B2 Fe1 Mn1 Sc1 (space group I-4m2) by r2SCAN → near-Fermi-level density of states (DOS, window half-width ≈ 0.4 eV) 0.453 states/eV per atom, spin polarization P close to the Fermi level 7.10 %, largest single-site spin moment (m_max) 2.051 Bohr magnetons
Ga3 La4 Rh1 (space group Pmm2), substitutional Sc on the La site (Sc_{La}) (next to 7 Ga), 1 out of 16 by r2SCAN+SOC → near-Fermi-level density of states (DOS, window half-width ≈ 0.4 eV) 0.858 states/eV per atom
Nb1 S3 Te3 W2 (space group Cm) by HSE06 → near-Fermi-level density of states (DOS, window half-width ≈ 0.4 eV) 0.249 states/eV per atom
Ti6Ta2Mo (space group P-3), neutral Ta vacancy, 27-atom cell by r2SCAN+SOC → near-Fermi-level density of states (DOS, window half-width ≈ 0.4 eV) 1.150 states/eV per atom
C7 Hf5 Nb1 Ti1 (space group Cm), substitutional B on the C site (B_{C}) (site 2 of 7), 1 out of 21 by HSE06 → near-Fermi-level density of states (DOS, window half-width ≈ 0.4 eV) 0.139 states/eV per atom
TiNbSi4 (space group C2/m) by r2SCAN → near-Fermi-level density of states (DOS, window half-width ≈ 0.4 eV) 0.384 states/eV per atom
Ba2AgAuAs2 (space group P-6m2) by LDA → near-Fermi-level density of states (DOS, window half-width ≈ 0.4 eV) 0.126 states/eV per atom
Pt5 Se8 Te2 (space group P3m1), neutral Se vacancy (V_{Se}) (site 8 of 8), 45-atom supercell by r2SCAN+D3(BJ) → near-Fermi-level density of states (DOS, window half-width ≈ 0.4 eV) 0.283 states/eV per atom
Hf2 Rh1 V3 (space group R-3m), neutral vanadium antisite on the Hf site, 24-atom supercell by MS0 → near-Fermi-level density of states (DOS, window half-width ≈ 0.4 eV) 0.859 states/eV per atom
Al5 Co1 Ta1 (space group P4/mmm) by HSE12s → near-Fermi-level density of states (DOS, window half-width ≈ 0.4 eV) 0.374 states/eV per atom
C1 La1 Si2 V2 (space group P4/mmm), neutral C vacancy (Vac_{C}), 24-atom supercell by r2SCAN → near-Fermi-level density of states (DOS, window half-width ≈ 0.4 eV) 0.681 states/eV per atom
Ga5 In1 Mg6 (space group C2/m) by HSE06 → near-Fermi-level density of states (DOS, window half-width ≈ 0.4 eV) 0.302 states/eV per atom